Simulation summary

## diamond cubic Si (space group Fd-3m), Cd on Si's site, charge +1, spin 3/2, about Td symmetry, nucleus: Cd with 4 Si at 2.58 Å, part of the defect and with the most spin
r²SCAN on HSE06 geometries results
remark: the isotropic part lacks core polarization
¹¹¹Cd isotropic hyperfine coupling constant: 148 MHz
axial hyperfine parameter b of ¹¹¹Cd (defined by A∥ = a + 2b): 0.00 MHz